First-principles data

- CaHfO3 crystallized in a perovskite lattice, (001)-oriented film under +1% biaxial strain, space group P21/m, pseudocubic axes with a ≤ b, single domain, 0 K, constant strain: PBEsol (remark: not checked against measurements) through-thickness large-signal dielectric constant κ for a ±1 MV/cm field swing 24.5, through-thickness polarization induced by a 1 MV/cm field 2.08 μC/cm2, stored energy density U (E = 1 MV/cm, out of plane) 1.04 J/cm³
- CH3CHCH2(ads) on PtSi(011) (b < a < c setting) with outermost Si layer: r2SCAN+rVV10//rev-vdW-DF2 (remark: the same calculation in rev-vdW-DF2 missed its lab check) adsorption energy (negative values indicate binding) -2.05 eV, ΔE_form (ref. CH4(g) and H2(g)) 1.11 eV
- Ti(HBr)NBr(a) → TiNBr(a) + HBr(a), TiN(100), N/Ti termination: RPBE//rev-vdW-DF2 (remark: freeing the products takes more than this barrier; the barrier may be far too high, as the path may not begin at the reactant's lowest pose; only an estimate, as no saddle converged; a reactant or product has no intact minimum) forward activation barrier from the adsorbed reactant 0.24 eV
- bare C54-TiSi2(001), reaction SiMe3(NMe2) → C5H14NSi* + H* (by C-H scission; SiMe3(NMe2) = (dimethylamino)trimethylsilane), 1.57 nm² cell, gas at 10 Pa: transition-state theory on r2SCAN+rVV10 (remark: this method missed its lab check on sticking probabilities; other bonds change too; the slab has a lower form) log10(k_rev/s⁻¹) at 250 °C 11.4
- Al [Fm-3m], free-standing 5.07 nm thick (111) film, 22 atomic layers: r2SCAN optimized spacing between layers 1 and 2, counted from the top surface 2.326 Å, optimized spacing between layers 2 and 3, counted from the top surface 2.309 Å, optimized spacing between layers 3 and 4, counted from the top surface 2.322 Å
- amorphous Si3N4 with 4.3×10¹⁴ cm⁻² NH2 and 4.3×10¹⁴ cm⁻² NH, reaction N-H* + HfCp(OMe)3 → N-Hf(OMe)3* + CpH (HfCp(OMe)3 = (cyclopentadienyl)trimethoxohafnium), 10 Pa gas pressure, 1.16 nm² cell: transition-state theory on ωB97M-V//r2SCAN+rVV10 (remark: r2SCAN+rVV10 missed its lab check on sticking probabilities; its edge-sharing tetrahedra may be unusually reactive; one patch of a glass that a learned potential made; the slab has a lower form; with estimated vibrations) base-10 logarithm of the unimolecular rate constant from the adsorbed state in s⁻¹ at 250 °C -0.7
- the gas-phase dissociative ionization e⁻ + LaF2 → LaF⁺ + F + 2 e⁻: r2SCAN-D4//ωB97X-D3(BJ) (remark: not checked against measurements) thermodynamic threshold (T = 0 K) 12.19 eV
- GeH4 adsorbed on fluorinated wurtzite ZnO(10-10), with 11.9 F per nm², coverage 0.75 per nm², intact: RPBE-D3//r2SCAN+rVV10 (remark: not checked against measurements; the surface is metastable, as it has a lower form) E_ads (negative for stable adsorption) -0.29 eV